Simulation summary

With PET-OMat-S (machine-learned potential), we obtain for TiNbCSi (No. 160) a volume of 13.7 Å³ per atom.
Calculations on HfZrS4 (No. 119) with PBEsol yield a volume of 22.8 Å³ per atom.
With PBEsol, we obtain for BaSrRu2O6 (Amm2) (+0.5% uniaxial strain along [001]) a volume of 12.5 Å³ per atom.
With PET-MAD-S 1.6 (machine-learned potential), we obtain for Li2Co3BiO8 (R-3m) a volume of 10.1 Å³ per atom.